1. Ag6Au2In in Immm, on the lattice of Cu2Ag6In: HSE06 theoretical bandgap energy 0.00 eV
2. Pt7Co4 in P-1, triclinic: PBEsol theoretical bandgap energy 0.00 eV
3. Ca2BiI in P3m1, trigonal: GW (G₀W₀@PBE) theoretical bandgap energy 2.15 eV
4. Mo8Cr in I4/mmm: PBEsol+SOC theoretical bandgap energy 0.00 eV
5. SrCaCu4O4 in I-4m2: B1WC theoretical bandgap energy 2.90 eV
6. Lu3In5 in Cmmm, orthorhombic: r2SCAN theoretical bandgap energy 0.00 eV
7. C2H9N4S4P in Cc, monoclinic: HISS theoretical bandgap energy 4.44 eV
8. Cs2MnF5 in P4/mmm, +1% biaxial strain in the (001) plane: HSE06 (remark: not the ground state) theoretical bandgap energy 3.16 eV
9. Ga3Al3P4N2 in P3m1, -3.6% biaxial strain in the (11-20) plane, other dimensions held: HSE06 theoretical bandgap energy 0.69 eV
10. Al6N2P3As in P3m1, trigonal, under biaxial strain of -1% in the (0001) plane: SCAN+rVV10 theoretical bandgap energy 0.00 eV
11. tin disulfide (SnS2) in Fd-3m, cubic: rSCAN theoretical bandgap energy 1.52 eV [lab value: SnS2 (CdI2 type, berndtite, P-3m1): band gap = 2.2 eV]
12. AlB2-type NbB2 in P6/mmm, +2.25% shear strain between [1-100] and [11-20]: r2SCAN theoretical bandgap energy 0.00 eV [lab value: unstrained NbB2 (AlB2 type, P6/mmm): band gap = 0 eV (a metal, no gap)]
13. TiMoN2 in P63/mmc, hexagonal, shear strain of +2.25% between the [1-100] and [0001] directions: AM05 theoretical bandgap energy 0.00 eV
14. Cr2S3Se in P3m1, trigonal: r2SCAN+rVV10 theoretical bandgap energy 0.24 eV
15. Hf3Ru4Zn in R-3m, rhombohedral: r2SCAN theoretical bandgap energy 0.00 eV
16. GaAs5 in Cc, monoclinic: HSE06+D3(BJ) theoretical bandgap energy 0.71 eV
17. Hf5Mn4Co in P4/mmm, tetragonal: PBEsol theoretical bandgap energy 0.00 eV
18. TaNbAsP in Cm, monoclinic: WC theoretical bandgap energy 0.00 eV
19. Al4AsSb3 in Fmm2, orthorhombic: HSE06 theoretical bandgap energy 1.69 eV
20. CoFe in R-3m, rhombohedral: PBEsol+DMFT theoretical bandgap energy 0.00 eV [lab value: CoFe (phase not stated): band gap = 0 eV (metallic, no gap)]
21. LiGeBiSe3 in P3m1: SCAN0 theoretical bandgap energy 1.91 eV
22. Ti6GaSi in P-6m2, hexagonal: HSE06 theoretical bandgap energy 0.00 eV
23. selenium dioxide (SeO2) in Pmc21, orthorhombic: PBE0 theoretical bandgap energy 5.91 eV
24. AgCo7 in P-6m2, hexagonal: BEEF-vdW theoretical bandgap energy 0.00 eV